DFT results

the aqueous cleavage of the Si-N bond of SiF3-NHSi(OH)3 (a cluster model of silicon nitride) by F⁻, 3 further explicit waters, etchant at 1 mol/L, associative path by LC-ωPBE-D3(BJ)/SMD//B3LYP-D4 (remark: this method missed its lab check) → Gibbs energy of the third intermediate relative to the separated reactants (adduct, 25 °C) -55.2 kJ/mol, Gibbs energy of the fourth transition state relative to the separated reactants (Si-N breaks, 25 °C) -32.2 kJ/mol, Gibbs energy of the product complex relative to the separated reactants (25 °C) -48.0 kJ/mol
aqueous Si-B bond cleavage of SiF3-BH3⁻ (boron-doped silicon cluster model) by OH⁻, plus 3 explicit H2O, etchant conc. 1 M, proceeding associatively by ωB97M-V/SMD//B3LYP-D4 (remark: this method missed its lab check; continuum solvation is poor at so high a charge) → Gibbs energy of the third intermediate relative to the separated reactants (adduct, 25 °C) 2.6 kJ/mol, Gibbs energy of the product complex relative to the separated reactants (25 °C) -111.0 kJ/mol
Si–O bond cleavage in SiF3-OHf(OH)3 (hafnium silicate cluster model) by HF2⁻ in aqueous solution, plus 3 explicit H2O, etchant conc. 1 M, proceeding associatively by LC-ωPBE-D3(BJ)/SMD//B3LYP-D4 (remark: this method missed its lab check; includes the metal's uptake of water; the metal may hold too few waters; forms with a further bridge, which can be much lower, were left out) → Gibbs energy of the third intermediate relative to the separated reactants (adduct, 25 °C) -85.7 kJ/mol, Gibbs energy of the fourth transition state relative to the separated reactants (Si-O breaks, 25 °C) -27.2 kJ/mol, Gibbs energy of the product complex relative to the separated reactants (25 °C) -77.2 kJ/mol
the aqueous cleavage of the Hf-O bond of Hf(OH)3-OTi(OH)3 (a cluster model of doped or mixed HfO2) by H2O2 (keeping its O-O bond), 3 further explicit waters, etchant at 1 mol/L, a path on which the metal first binds the new group by ωB97M-V/SMD//B3LYP-D4 (remark: this method missed its lab check; includes the metal's uptake of water; the metal may hold too few waters; forms with a further bridge, which can be much lower, were left out) → Gibbs energy of the third intermediate relative to the separated reactants (with the bond whole and a new group other than water on the metal, 25 °C) -43.6 kJ/mol, Gibbs energy of the fourth transition state relative to the separated reactants (Hf-O breaks, 25 °C) -5.9 kJ/mol, Gibbs energy of the product complex relative to the separated reactants (25 °C) -32.8 kJ/mol
attack by two HF(aq) on the SiN_x model cluster Si(NH2)(OH)2-NH2 with rupture of the Si–N bond, 1 M pre-complexed etchant, +3 explicit H2O, associative route by PBE0-D3(BJ)/SMD//B3LYP-D4 (remark: this method missed its lab check) → Gibbs energy of the third intermediate relative to the separated reactants (adduct, 25 °C) -105.1 kJ/mol, Gibbs energy of the fourth transition state relative to the separated reactants (Si-N breaks, 25 °C) -64.0 kJ/mol, Gibbs energy of the product complex relative to the separated reactants (25 °C) -118.9 kJ/mol
reaction SiF3-OHf(OH)3 + HF (aqueous Si–O cleavage, Hf silicate cluster model), plus 3 explicit H2O, etchant conc. 1 M, proceeding associatively by LC-ωPBE-D3(BJ)/SMD//B3LYP-D4 (remark: this method missed its lab check; includes the metal's uptake of water; the metal may hold too few waters; forms with a further bridge, which can be much lower, were left out) → Gibbs energy of the third intermediate relative to the separated reactants (adduct, 25 °C) -59.6 kJ/mol, Gibbs energy of the fourth intermediate relative to the separated reactants (adduct, 25 °C) -59.7 kJ/mol, Gibbs energy of the fifth transition state relative to the separated reactants (Si-O breaks, 25 °C) -29.6 kJ/mol, Gibbs energy of the product complex relative to the separated reactants (25 °C) -51.4 kJ/mol
aqueous-phase Si–N bond rupture by the F⁻ ion at a corner SiF-NH linkage (silicon nitride modelled as a Si4(NH)6 cage with H on its other corners), plus 3 explicit H2O, etchant conc. 1 M, proceeding associatively by PBE0-D3(BJ)/SMD//B3LYP-D4 (remark: this method missed its lab check) → Gibbs energy of the third intermediate relative to the separated reactants (adduct, 25 °C) 37.3 kJ/mol
Si-O bond breaking by aqueous F⁻ etchant in the SiF3-OGa(OH)2(H2O) cluster model of Ga silicate, plus 3 explicit H2O, etchant conc. 1 M, proceeding associatively by LC-ωPBE-D3(BJ)/SMD//B3LYP-D4 (remark: this method missed its lab check; includes the metal's uptake of water; the metal may hold too few waters; forms with a further bridge, which can be much lower, were left out) → Gibbs energy of the third intermediate relative to the separated reactants (adduct, 25 °C) -30.3 kJ/mol, Gibbs energy of the fourth transition state relative to the separated reactants (H transfer, 25 °C) -24.6 kJ/mol, Gibbs energy of the fourth intermediate relative to the separated reactants (adduct, 25 °C) -23.8 kJ/mol, Gibbs energy of the fifth transition state relative to the separated reactants (Si-O breaks, 25 °C) 2.2 kJ/mol, Gibbs energy of the product complex relative to the separated reactants (25 °C) -14.5 kJ/mol
the aqueous cleavage of the Ti-O bond of Ti(OH)F2-OTi(OH)3 (a cluster model of TiO2) by H2O2 (keeping its O-O bond), 3 further explicit waters, etchant at 1 mol/L, a path on which the metal first binds the new group by LC-ωPBE-D3(BJ)/SMD//B3LYP-D4 (remark: this method missed its lab check; includes the metal's uptake of water; the metal may hold too few waters; forms with a further bridge, which can be much lower, were left out) → Gibbs energy of the third intermediate relative to the separated reactants (with the bond whole and a new group other than water on the metal, 25 °C) -45.8 kJ/mol, Gibbs energy of the fourth transition state relative to the separated reactants (Ti-O breaks, 25 °C) -8.6 kJ/mol, Gibbs energy of the product complex relative to the separated reactants (25 °C) -29.7 kJ/mol
Sn-O bond breaking by H3PO4(aq) in SnO2 modeled as a Sn(OH)3-OSn(OH)3 cluster, no explicit water beyond the model, etchant concentration 1 mol·L⁻¹, initial binding of the new group at the metal by r2SCAN-D4/SMD//B3LYP-D4 (remark: this method missed its lab check; includes the metal's uptake of water; the metal may hold too few waters; forms with a further bridge, which can be much lower, were left out) → Gibbs energy of the third intermediate relative to the separated reactants (with the bond whole and a new group other than water on the metal, 25 °C) -36.9 kJ/mol, Gibbs energy of the product complex relative to the separated reactants (25 °C) -17.0 kJ/mol
aqueous reaction of HF2⁻ and NH4⁺ with Si(NH2)(OH)2-NHSiH3 (a model cluster for Si3N4) that breaks the Si–N bond, 1 M pre-complexed etchant, +3 explicit H2O, associative route by r2SCAN-D4/SMD//B3LYP-D4 (remark: this method missed its lab check) → Gibbs energy of the third intermediate relative to the separated reactants (adduct, 25 °C) -10.4 kJ/mol, Gibbs energy of the fourth transition state relative to the separated reactants (Si-N breaks, 25 °C) -5.5 kJ/mol, Gibbs energy of the product complex relative to the separated reactants (25 °C) -66.3 kJ/mol
the aqueous cleavage of the Si-H bond of SiH(NH2)2-H (a cluster model of hydrogen-rich nitride or polysilazane) by HF2⁻, 3 further explicit waters, etchant at 1 mol/L, associative path by ωB97M-V/SMD//B3LYP-D4 (remark: this method missed its lab check) → Gibbs energy of the third intermediate relative to the separated reactants (with the bond broken and a new group on the center, 25 °C) 13.9 kJ/mol, Gibbs energy of the fourth transition state relative to the separated reactants (H transfer, 25 °C) 19.2 kJ/mol, Gibbs energy of the product complex relative to the separated reactants (25 °C) -107.5 kJ/mol
Si-Si bond breaking in SiF2-Si by H2O with NH3 assistance, edge site, ten-atom Si cage with H termination, (100)-face cluster model, aqueous, plus 3 explicit H2O, etchant conc. 1 M, proceeding associatively by ωB97M-V/SMD//B3LYP-D4 (remark: this method missed its lab check) → Gibbs energy of the third intermediate relative to the separated reactants (with the bond broken and a new group on the center, 25 °C) -4.3 kJ/mol, Gibbs energy of the fourth transition state relative to the separated reactants (H transfer, 25 °C) 3.1 kJ/mol, Gibbs energy of the product complex relative to the separated reactants (25 °C) -93.7 kJ/mol
aqueous Si–N cleavage of the SiF3-NHSi(NH2)3 cluster model of SiN_x with water as the reactant and H3PO4 as the promoter, plus 3 explicit H2O, etchant conc. 1 M, proceeding associatively by ωB97M-V/C-PCM//B3LYP-D4 (remark: this method missed its lab check) → Gibbs energy of the third intermediate relative to the separated reactants (adduct, 25 °C) -7.4 kJ/mol, Gibbs energy of the fourth transition state relative to the separated reactants (Si-N breaks, 25 °C) -15.2 kJ/mol, Gibbs energy of the product complex relative to the separated reactants (25 °C) -43.8 kJ/mol